## (100) HfF₄, reaction Hf(CH3COO)4* → Hf vacancy + Hf(CH3COO)4(g) at a top Hf atom (originally bonded to 6 F), 1.52 nm^2 surface supercell
rev-vdW-DF2//r2SCAN+rVV10 results
remark: not checked against measurements; a state may be metastable
E_des(etch product): 3.49 eV

## monoclinic ZrO₂ (#14), As substitutional on O (As_O), 3-coordinate O site, mean O–Zr bond length 2.09 Å, spin-only moments 0 μB (charge +3) and 1 μB (charge +2), charge +3 in a higher-lying local minimum
HISS results
remark: it has rearranged away from the named sites; one charge is never the lowest (negative U); the host also self-traps holes; such values missed their lab check
vertical emission energy for radiative hole capture at charge state +2: 1.67 eV
vertical photoionization energy for hole emission from charge state +3: 5.02 eV

## amorphous In-Ga oxide (In:Ga = 1:1), O atom (bonded to 1 In and 2 Ga; 2.68 Å from the defect) at interstitial H (charge -1; as H on metal; nearest metals Ga at 1.5 Å, Ga at 2.6 Å, Ga at 2.9 Å, In at 2.9 Å and Ga at 3.0 Å)
r2SCAN meta-GGA results
remark: such values missed their lab check; a learned potential made the glass; usually not the lowest form at this charge; includes a lasting rearrangement of the glass
nuclear quadrupole coupling constant C_Q of ¹⁷O: 4.17 MHz
EFG asymmetry parameter η: 0.43

## O migration toward the Si/Ti-terminated (210) face of TiSi from just beneath it, axes b < c < a, 1.0 O atoms/nm², from its most stable site 2.15 to 4.3 Å deep to that up to 2.15 Å deep
rev-vdW-DF2 results
remark: not checked against measurements
overall activation energy (no ZPE): 0.38 eV
change in the energy barrier on including zero-point energy: 0 eV
kinetic prefactor (300 °C): 4.8e+12 s⁻¹

## gaseous La(NEtMe)(OH), name: (ethylmethylamido)(hydroxo)lanthanum
ωB97M-V//ωB97X-D3(BJ) results
remark: not checked against measurements
AEA: 0.62 eV

## bond-breaking step (CH₃)₃CNH₂* → CH₃C(CH₂)(CH₃)NH₂* + hydrogen adatom on ruthenium (0001) with a preadsorbed NH density of 7.9 nm⁻², cell cross-section 1.02 nm^2
RPBE//rev-vdW-DF2 results
remark: any barrier to entering the layer is left out
TS energy vs. gas-phase reactant: 1.93 eV

## surface-hydroxylated α-Al₂O₃(0001) with bridge-bonded OH at an areal density of 15.3 nm⁻², band of the symmetric Si-C stretch of CH3 bonded to Si (one mode per cell) at the reacting site after the step O-H* + SiMe2(NMe2)2 → O-SiMe2(NMe2)* + HNMe2, supercell cross-section 1.4 nm²
DFT (PBEsol) results
remark: not checked against measurements; the product may have lower forms
IR intensity per cell from the dynamic dipole normal to the surface: 0.1 km/mol

## amorphous 2:1:3 indium-gallium-zinc oxide, H atom (of a hydroxyl; nearest O at 0.987 and 1.62 Å; its O has Ga at 1.88 Å (which has 3 O), Ga at 1.96 Å (5 O)) at interstitial H (charge -1; as a hydroxyl; nearest metals Zn at 2.4 Å, Ga at 2.5 Å, Ga at 2.5 Å, Ga at 2.6 Å and Zn at 3.3 Å)
r2SCAN meta-GGA results
remark: such values missed their lab check, which had only other elements; a learned potential made the glass; metals trap two of the electrons, and in HSE06 such forms are almost never as stable as charge +1; includes a lasting rearrangement of the glass
C_Q (e²qQ/h) of ²H: 0.215 MHz
EFG asymmetry parameter η: 0.10

## clean (100) surface of CoO, reaction Co* + 2 HCl(g) + 2 PMe3(g) → Co vacancy holding 2 H + CoCl2(PMe3)2(g) at a top Co atom (originally bonded to 5 O), 1.42 nm^2 surface supercell
HSE06-D3(BJ)//r2SCAN+rVV10 results
remark: not checked against measurements; a structure isn't fully relaxed; another spin state is close in energy
overall reaction energy, normalised to the number of atoms removed: -2.54 eV

## fluorinated w-ZnO(101̄0) (11.9 F/nm²), ligand transfer F* + SiCl2(CH3)2 → Cl* + SiFCl(CH3)2, which hands Cl to a top Zn atom (originally bonded to 4 F and 1 O), 1.34 nm^2 surface supercell
ωB97M-V//r2SCAN+rVV10 results
remark: r2SCAN+rVV10 missed its lab check on barriers; a higher saddle may lie on the way; a more strongly bound state lies off this path; the surface is metastable, as it has a lower form
overall activation energy with desorption included, taken as the largest climb from any state to a later one: 0.61 eV

## Lu–Lu pair (neutral atoms, isolated), lowest-lying electronic state obtained
scalar-relativistic r2SCAN results
highest occupied orbital eigenvalue ε_H at 2.6 Å: -3.56 eV

## reaction Ti(N(CH3)2)2Cl* → Ti(N(CH3)2)2* + Cl* on Si/Ti-terminated Ti5Si3(0001)
harmonic transition-state theory on RPBE//rev-vdW-DF2 results
remark: the program warned about an electronic state
log10(k_1/s⁻¹), forward step, T = 200 °C: 7.5
log10(k_1/s⁻¹), forward step, T = 300 °C: 8.4
log10(k_1/s⁻¹), forward step, T = 400 °C: 9.0
300 °C reverse rate constant per site at unit coverages, log10(k/s⁻¹): 6.6